Task: estimate the r2SCAN+rVV10 result for the reaction OH(surface) + HCl(g) → Cl(surface) + H2O(g) on Si(100)-(2×1), with one OH and one H on each dimer, and every OH on the same side of the row, after replacing 2.5 OH per nm² by Cl (1.18 nm² cell) (remark: this method missed its lab check on metals).
Answer: average reaction energy from zero to this coverage -0.19 eV and mean energy change of the reaction on going from 1.7 nm⁻² to this coverage -0.16 eV